DFT results

[r2SCAN+rVV10] Cs3PtO2 (Pnnm, orthorhombic): a-axis electron effective mass = 4.1 m_0, electron effective mass along c = 6.1 m_0, electron m* (∥ b) = 32 m_0
[r2SCAN meta-GGA] Li2NpPuS4 (P2/m, monoclinic): electron m* (∥ b) = 4.0 m_0, effective mass of electrons at an angle of 12° to the crystallographic c axis = 14 m_0